Computed values

Crystal  Symmetry  System  Functional  Remark  Result
C3 Ge2 Si5  Cm, no. 8  uniaxial [001] strain of +2.4%  GFN1-xTB (tight binding)  doubtful: this method may have relaxed the cell to another structure than the given one  density of states N(E) averaged over approximately E<sub>F</sub> ± 0.2 eV 0.257 states/eV per atom; strain energy E<sub>s</sub> 3.670 meV atom⁻¹; stress along the uniaxial loading direction (positive for tension) 3.371 GPa
Al1 In1 N2  R3m, no. 160  uniaxial [0001] strain of -1.6%  PBE+D3  -  cell volume per atom 13.1 Å3/atom
AlTaO4  Cmmm  -  MACE-MPA-0+D3(BJ) (machine-learned potential)  -  energy relative to the Pbcn phase 45.70 meV atom⁻¹
L12 NbRu<sub>3</sub>  Pm-3m, no. 221  -  PBE  -  cell volume per atom 14.8 Å3/atom
In4 N1 P1 Sb2  R3m, no. 160  -  r2SCAN  -  density of states N(E) averaged over approximately E<sub>F</sub> ± 0.2 eV 0.164 states/eV per atom
WMoTe4  Cm  +2% biaxial strain in the (100) plane  rev-vdW-DF2  -  strain energy E<sub>s</sub> 8.573 meV atom⁻¹; mean biaxial stress (tension positive) 2.720 GPa
Ni2 Pd1 Pt1 Si4  Pm, no. 6  -2.4% biaxial strain parallel to (010)  RPBE  -  density of states N(E) averaged over approximately E<sub>F</sub> ± 0.2 eV 0.332 states/eV per atom; strain energy E<sub>s</sub> 7.631 meV atom⁻¹; mean biaxial stress (tension positive) -3.359 GPa
Al1 Co1  P6<sub>3</sub>/mmc, no. 194  ferromagnetic configuration  PBE  -  density of states N(E) averaged over approximately E<sub>F</sub> ± 0.4 eV 0.857 states/eV per atom; spin polarization P close to the Fermi level -29.74 %; largest local spin magnetic moment μ<sub>spin</sub> 0.627 Bohr magnetons
Pt6 Si6 Ti1  P6/mmm, no. 191  P = 10 GPa  PBE  -  total magnetic moment per atom 0.04 Bohr magnetons per atom
Al1 N2 Sb1  Pmc2<sub>1</sub>, no. 26  -  PET-OMat-S (machine-learned potential)  -  cell volume per atom 16.8 Å3/atom
Mn1 V1  Pm-3m, no. 221  shear strain of +5.4% between the [001] and [110] directions  PBEsol  -  mean nearest-neighbour distance 2.394 Å; shortest bond length from Mn to its first coordination sphere 2.394 Å; d<sub>max</sub> from Mn to its first coordination shell 2.519 Å
PbSnCl6  R3  -  PBE+D3(BJ)  -  ε<sub>s</sub> 9.0